Ir₂CoAl₃ (C2/m, #12) (uniaxial [010] strain of +2.4%, laterally clamped) was studied in PBEsol, where its mean distance to the nearest neighbour equals 2.513 Å, its shortest distance from Al to its first shell of neighbours equals 2.483 Å and its longest distance from Al to its first shell of neighbours equals 3.106 Å.